β-TaNO, at 20 gigapascals / DD-PBE0 / theoretical band gap E_g 2.9 eV; vs measured: TaNO (P21/c) at ambient pressure: band gap = 2.5 eV
wurtzite-stannite Cu2CdGeS4 [Pmn21], +1.6% uniaxial strain along [001], other dimensions held / hybrid DFT (HSE06) / theoretical band gap E_g 1.7 eV; vs measured: unstrained Cu2CdGeS4 (wurtz-stannite, Pmn21): band gap = 2.0 eV (300 K, average or recommended value)
TiSn3S6Te2 [#156] / r²SCAN-L / theoretical band gap E_g 0.0 eV
SnPb2Si13 [P-42m], +2.4% biaxial strain in the (001) plane, other dimensions held / hybrid DFT (HSE06) / theoretical band gap E_g 0.5 eV
Cd2SeS [Pmc21] / DSH / theoretical band gap E_g 2.1 eV
C14H14Cl2N2OZn [#2], at 1 gigapascals / r²SCANh / theoretical band gap E_g 2.5 eV
As4S3Te3 [Cm], on the lattice of Sb4S3Te3 / B3LYP / theoretical band gap E_g 1.1 eV
ZrPtSe4 [#10] / hybrid DFT (HSE06) / theoretical band gap E_g 0.6 eV